Calculated properties

1. a-InGaO (In:Ga = 1:2), Ga atom (with a share of the trapped electrons; neighbours O at 1.87, 1.97 and 2.11 Å; nearest metal In at 2.64 Å; 1.78 Å from the defect) at an O vacancy (charge 0; the missing O was bonded to 2 In and 1 Ga; nearest metals In at 1.6 Å, Ga at 1.8 Å, In at 2.7 Å, Ga at 3.0 Å and Ga at 3.3 Å): LAK ΔSCF on r²SCAN geometries (remark: not checked against measurements; a learned potential made the glass) Ga 2p core-level binding energy shift relative to the Ga average in the defect-free film -0.08 eV
2. a-GaZnO (Ga:Zn = 1:2), Ga atom (bonded to 4 O; 3.38 Å from the defect) at an O vacancy holding two H (charge 0; as two H on metals; the missing O was bonded to 2 Ga and 1 Zn; nearest metals Zn at 1.7 Å, Ga at 2.3 Å, Ga at 2.3 Å, Zn at 3.4 Å and Ga at 3.4 Å): r²SCAN (remark: such values missed their lab check; a learned potential made the glass) ⁷¹Ga quadrupole coupling C_Q (eQV_zz/h) 15.8 MHz, electric-field-gradient (EFG) asymmetry η 0.28
3. MgZn<sub>3</sub>Se<sub>4</sub> [P-43m], point defect Li<sub>Mg</sub>, an ordered alloy: r²SCAN with HSE06 band edges + a polaron self-interaction correction (remark: such peaks were too low in GaN; this method missed its lab check on levels) peak photon energy emitted if electron capture by the 0 charge state is radiative 1.76 eV
4. cubic SrTiO3 (Pm-3m) with La on 3.7% of the Sr sites (6.2×10²⁰ cm⁻³), periodic array of neutral dopants, at the undoped r2SCAN lattice, no spin-orbit coupling: TASK on r²SCAN geometries (remark: the same calculation in HSE06 missed its lab check; forms that distort the whole host were lower) ε<sub>F</sub> − ε<sub>v</sub> 2.890 eV, electron Drude effective mass 0.755 mₑ, unscreened free-carrier plasma energy 1.07 eV
5. ZrS<sub>2</sub> [P-3m1], (10-10) cleavage, 1T polytype, cut between atomic planes 1.06 Å apart, with S outermost on both sides: r²SCAN+rVV10 surface broken bond density D<sub>b</sub> 9.3 per nm², longitudinal stiffness coefficient C<sub>nnnn</sub> along the plane normal n 143 GPa
6. Ta(HI)NI3 adsorbed on N-terminated ε-TaN(10-11): optB88-vdW//rev-vdW-DF2 (remark: the same calculation in rev-vdW-DF2 missed its lab check; some starts fell apart, so it may be short-lived) formation energy ΔE<sub>f</sub> with respect to solid tantalum and gaseous HI, NH<sub>3</sub> and H<sub>2</sub> -8.13 eV
7. the product complex of the gas-phase silylation MoOF4 + SiHCl3 → MoO(SiCl3)F3 + HF, singlet: ωB97X-D3(BJ) S − ΣS(free reactants) at 298 K, 1 bar -143.6 J/(mol K), Hirshfeld fragment charge (first reactant) -0.14 e
8. the reaction CHCHC* → CHC* + CH* on Al/Cu-terminated η2-CuAl(001) (axes b < c < a): optB88-vdW//rev-vdW-DF2 (remark: not checked against measurements) ΔE of reaction with adsorbates at infinite separation 0.40 eV